Computed values

Formula; System; Functional; Remark; Result
rutile GeO2 (P42/mnm) with Mo on 2.08% of the Ge sites (7.5×10²⁰ cm⁻³); periodic array of neutral dopants, at the undoped r2SCAN lattice, no spin-orbit coupling; TASK on r2SCAN geometries; not checked against measurements; "VBM shift upon doping, with host-core alignment -0.010 eV; Bloch spectral weight of the VB edge 100 %; Mo contribution to the valence band maximum 0.0 %; minority-spin VBM minus majority-spin VBM 0.002 eV; CBM energy of the doped crystal relative to the pristine CBM, after alignment at the host cores 0.095 eV; spectral weight retained by the conduction band edge 97 %"
InGaZnO4:Se (R3m, 11.1% substitution on the Ga site, [Se] = 1.4×10²¹ cm⁻³); crystal with separate Ga and Zn layers, neutral dopants in a periodic supercell, undoped r2SCAN lattice parameters, C_s site symmetry, without SOC; HSE06 on r2SCAN geometries; "not checked against measurements; another form is close in energy, and other methods may prefer it"; "VBM shift upon doping, with host-core alignment -0.002 eV; Bloch spectral weight of the VB edge 72 %; Se contribution to the valence band maximum 0.2 %; minority-spin VBM minus majority-spin VBM 0.018 eV; CBM energy of the doped crystal relative to the pristine CBM, after alignment at the host cores 0.356 eV; spectral weight retained by the conduction band edge 80 %"